First-principles data

Task: estimate the DFT-r2SCAN result for Ni5CoH3 (P31m).
Answer: largest atomic moment 1.90 μB, magnetisation 0.00 T, size of the spin polarisation at Fermi level 0.00 % and lead of parallel spins over the best other order -5 meV per magnetic atom

Task: estimate the DFT-r2SCAN result for Li2CoGa (I-4m2).
Answer: largest atomic moment 1.77 μB, magnetisation 0.00 T, size of the spin polarisation at Fermi level 0.00 % and lead of parallel spins over the best other order -113 meV per magnetic atom

Task: estimate the r2SCAN+U result for VO2H (Pc).
Answer: largest atomic moment 1.50 μB, magnetisation 0.00 T and lead of parallel spins over the best other order -13 meV per magnetic atom

Q: What does r2SCAN+U give for Mo3TaZnO8 (P21) (remark: the magnetic order is undecided)?
A: The largest atomic moment is 1.62 μB, the magnetisation is 0.00 T and the lead of parallel spins over the best other order is -122 meV per magnetic atom.

Q: What does DFT-r2SCAN give for MnKSe2 (R-3m)?
A: The largest atomic moment is 3.88 μB, the magnetisation is 0.00 T, the size of the spin polarisation at Fermi level is 0.00 % and the lead of parallel spins over the best other order is -13.8 meV per magnetic atom.

Task: estimate the DFT-r2SCAN result for ZnCo7B4 (Amm2) (remark: the magnetic order is undecided).
Answer: largest atomic moment 1.46 μB, magnetisation 0.00 T, size of the spin polarisation at Fermi level 0.00 % and lead of parallel spins over the best other order -1 meV per magnetic atom

Q: What does DFT-r2SCAN give for Nb2Ti (Fd-3m)?
A: The largest atomic moment is 0.79 μB, the magnetisation is 0.23 T, the size of the spin polarisation at Fermi level is 47 % and the lead of parallel spins over the best other order is 36 meV per magnetic atom.

Q: What does DFT-r2SCAN give for W3Gd3LiSiO16 (P-4) (remark: the magnetic order is undecided)?
A: The largest atomic moment is 6.88 μB, the magnetisation is 0.27 T and the lead of parallel spins over the best other order is -1 meV per magnetic atom.